Crystal	Symmetry	System	Method	Result
ordered CrAs$_{0.75}$P$_{0.25}$	Pmm2	-	r2SCAN meta-GGA	average Bader volume per Cr atom 10.8 Å³; average Bader volume per As atom 22.0 Å³; average Bader volume per P atom 20.7 Å³
Ba-Pt-Au compound Ba$_4$PtAu$_2$	C2/m	-	r2SCAN meta-GGA	Fermi-level density of states g(E$_F$) in the presence of SOC 0.43 per eV per atom
C$_3$H$_{14}$Cl$_5$N	Cc	-	r2SCAN+rVV10	average Bader volume per C atom 9.4 Å³; average Bader volume per H atom 5.2 Å³; average Bader volume per N atom 8.6 Å³; average Bader volume per Cl atom 33.0 Å³
Y-Ag-Sn compound Y$_6$Ag$_5$Sn	Immm	-	r2SCAN meta-GGA	real part of the dielectric function at 633 nm -1.4; dielectric loss factor ε″ at 633 nm wavelength 11
KYMgS3	P21/m	-	r2SCAN meta-GGA	r2SCAN-calculated gap in the absence of spin-orbit effects 3.15 eV
TlMn3Se5	C2/m	-	r2SCAN meta-GGA	total spin mag. moment incl. SO coupling 12.00 μB per formula unit
NiSeO4	Cmcm	-	r2SCAN+U	avg. Bader charge (Ni) 1.44 e; avg. Bader charge (Se) 2.98 e; avg. Bader charge (O) -1.11 e
Pd2Ag5Au5	C2/m	-	r2SCAN meta-GGA	E$_{form}$ -0.10 eV/atom
calcium palladium antimonide (Ca$_5$Pd$_2$Sb)	I4/mcm	-	r2SCAN meta-GGA	interband contribution to ε$_2$ at 0.5 eV 48; interband contribution to ε$_2$ at 0.75 eV 34; interband contribution to ε$_2$ at 1 eV 21; interband contribution to ε$_2$ at 1.25 eV 13; interband contribution to ε$_2$ at 1.5 eV 13; interband contribution to ε$_2$ at 2 eV 9.4
TiNbCu	P21/m	-	r2SCAN meta-GGA	D(E$_F$) 0.74 per eV per atom
calcium iron oxide (CaFe$_2$O$_4$)	Pmmn	-	r2SCAN+U	electron effective mass for density of states calculations 4.2 m₀; effective density of states for electrons at T = 300 K 2.2e+20 cm⁻³; energy offset of the next same-spin conduction band 0.08 eV; hole effective mass m$_h$* 1.9 m₀; m*$_{DOS}$,h 3.6 m₀; valence band effective density of states N$_v$ at 300 K 1.7e+20 cm⁻³
vanadium tin carbide (V$_3$SnC)	Cmcm	119Sn nuclear gamma resonance (NGR) spectrum	r2SCAN meta-GGA	Sn IS vs. CaSnO$_3$ or SnO$_2$ 1.70 mm/s; quadrupole splitting (QS) at the Sn site -1.53 mm/s; electric field gradient V$_{zz}$ at Sn 18.1 ×10²¹ V/m²; asymmetry parameter of the electric field gradient at Sn 0.33